{"compound": "beta-gallia", "space_group": "No. 12", "system": "substitutional Mg impurity at the Ga site next to a substitutional S impurity at the O site (MgGa–SO), charge state +3, 6-fold coordinated Ga site and 3-fold coordinated O site, C1 symmetry", "method": "r2SCAN meta-GGA", "mean distance from S to 2 O neighbours (for the defect's S) [Å]": 1.604, "net spin moment [μB]": 0}